Calculated properties

crystal & space group & experiment & method & remark & result \\
\hline
AuBe5-type Ni₅U & - & - & DFT-r2SCAN & - & maximum atomic magnetic moment μ_max 0.81 μ_B; magnetization 0.02 T; absolute spin polarisation at the Fermi level 68 %; min(E_non-FM) − EFM 11.1 meV per magnetic atom \\
CrNi6In & P4/mmm & - & DFT-r2SCAN & the magnetic order is undecided & maximum atomic magnetic moment μ_max 2.33 μ_B; magnetization 0.17 T; absolute spin polarisation at the Fermi level 80 %; min(E_non-FM) − EFM 2 meV per magnetic atom \\
Co₅Fe₂ & #12 & - & DFT-r2SCAN & - & maximum atomic magnetic moment μ_max 3.00 μ_B; magnetization 2.27 T; absolute spin polarisation at the Fermi level 62 %; min(E_non-FM) − EFM 165 meV per magnetic atom \\
NiMg₇O₈ & #123 & - & r²SCAN+U & - & maximum atomic magnetic moment μ_max 1.66 μ_B; magnetization 0.00 T; min(E_non-FM) − EFM -94 meV per magnetic atom \\
Co₃Y₂Si₅ & #15 & - & DFT-r2SCAN & the magnetic order is undecided & maximum atomic magnetic moment μ_max 0.62 μ_B; magnetization 0.06 T; absolute spin polarisation at the Fermi level 3 %; min(E_non-FM) − EFM -4 meV per magnetic atom \\
ZnUGe₂ & #123 & - & DFT-r2SCAN & - & maximum atomic magnetic moment μ_max 2.02 μ_B; magnetization 0.00 T; absolute spin polarisation at the Fermi level 0.00 %; min(E_non-FM) − EFM -94 meV per magnetic atom \\
Ni₆Fe₅Ge & #71 & - & DFT-r2SCAN & - & maximum atomic magnetic moment μ_max 3.02 μ_B; magnetization 1.55 T; absolute spin polarisation at the Fermi level 41 %; min(E_non-FM) − EFM 45 meV per magnetic atom \\
Ca₁₆GeV₁₅O₄₈ & #2 & - & r²SCAN+U & the magnetic order is undecided & maximum atomic magnetic moment μ_max 0.84 μ_B; magnetization 0.20 T; min(E_non-FM) − EFM 0.0 meV per magnetic atom \\
Ni₅Gd & #191 & saturation moment per atom = 1.02 μB (CaCu5 type, 1.4 K) & DFT-r2SCAN & - & maximum atomic magnetic moment μ_max 7.09 μ_B; magnetization 0.76 T; absolute spin polarisation at the Fermi level 56 %; min(E_non-FM) − EFM -18 meV per magnetic atom \\
Ga₂₄PtB₇N₃₂ & #1 & - & DFT-r2SCAN & the magnetic order is undecided & maximum atomic magnetic moment μ_max 0.30 μ_B; magnetization 0.02 T; min(E_non-FM) − EFM 0.0 meV per magnetic atom \\
SnNiF₄ & #15 & - & DFT-HSE06 & - & maximum atomic magnetic moment μ_max 1.76 μ_B; magnetization 0.00 T; min(E_non-FM) − EFM -14 meV per magnetic atom \\
Cu₃Pt₄Mn & #139 & - & DFT-r2SCAN & - & maximum atomic magnetic moment μ_max 3.95 μ_B; magnetization 0.00 T; absolute spin polarisation at the Fermi level 0.00 %; min(E_non-FM) − EFM -68 meV per magnetic atom \\
ScCr6Ge6 & Amm2 & - & DFT-r2SCAN & - & maximum atomic magnetic moment μ_max 2.66 μ_B; magnetization 0.00 T; absolute spin polarisation at the Fermi level 0.00 %; min(E_non-FM) − EFM -205 meV per magnetic atom \\
NbCrCa₂O₆ & #14 & - & DFT-PBEsol & - & maximum atomic magnetic moment μ_max 2.18 μ_B; magnetization 0.00 T; min(E_non-FM) − EFM -48 meV per magnetic atom \\
VPbTeO₆ & #163 & - & DFT-r2SCAN & - & maximum atomic magnetic moment μ_max 0.78 μ_B; magnetization 0.00 T; min(E_non-FM) − EFM -7 meV per magnetic atom \\
NiFe₆₄Si₆₃ & #221 & - & DFT-r2SCAN & the magnetic order is undecided & maximum atomic magnetic moment μ_max 0.82 μ_B; magnetization 0.02 T; absolute spin polarisation at the Fermi level 22 % \\